{"compound": "non-crystalline Hf0.8Al0.2O1.27N0.42", "method": "r²SCAN", "remark": "a learned potential made the glass", "static dielectric constant": 19.7}
{"compound": "amorphous Hf77Y23 oxide", "method": "r2SCAN with HSE06's shift", "remark": "a learned potential made the glass", "computed Tauc gap [eV]": 5.45, "refractive index at 633 nm": 2.062}
{"compound": "non-crystalline Se60As20Sb20", "method": "r2SCAN+rVV10", "remark": "a learned potential made the glass", "density [g/cm³]": 4.850, "Young's modulus [GPa]": 17.5, "mean coordination": 2.47, "mean bond length [Å]": 2.538, "formation energy [eV/atom]": -0.109}
{"compound": "amorphous Al83Ti17 oxide", "method": "r2SCAN+rVV10", "remark": "a learned potential made the glass", "density [g/cm³]": 3.376, "Young's modulus [GPa]": 161, "mean coordination of the cations": 4.83, "mean bond length [Å]": 1.839, "formation energy [eV/atom]": -3.24}